According to MACE-MPA-0 (machine-learned potential), a (001)-oriented tetragonal Cu4MgP2 surface (P42/mnm) (7.4 Å thin film) has an E_surf of 0.79 J/m².